Computed values

β-Ga2O3 (space group C2/m), Ir on Ga's site, charge +2, spin 1, on the Ga site with 6 O at a mean 2.00 Å, about Cs symmetry, nucleus: Ga with 4 O at 1.81 to 1.94 Å, 3.39 Å from the atom with the most spin by DD-PBE0 on HSE06 geometries (remark: the isotropic part lacks core polarization) => isotropic ⁶⁹Ga hyperfine coupling a 5.69 MHz, axial ⁶⁹Ga hyperfine coupling b (A∥ = a + 2b) 1.93 MHz
indium gallium oxide (amorphous, 1 In per 5 Ga), Ga atom (bonded to 4 O; 3.98 Å from the defect) at an O vacancy holding one H (charge -1; as H on metal; the missing O was bonded to 1 In and 2 Ga; nearest metals Ga at 1.8 Å, In at 2.1 Å, Ga at 2.1 Å, Ga at 3.4 Å and Ga at 3.6 Å) by DFT-r2SCAN (remark: such values missed their lab check; a learned potential made the glass; metals trap two of the electrons, and in HSE06 such forms are almost never as stable as charge +1; the sign means little, as η is near 1) => quadrupole coupling C_Q of ⁷¹Ga 17.8 MHz, field-gradient asymmetry η 0.93